Simulation summary

NaNCO [R3m], ε_biax = +1% in the (11-20) plane by r²SCAN -> energy difference ΔE with respect to the unstrained lattice 0.649 meV/atom, avg. in-plane stress (+ = tension) 0.806 GPa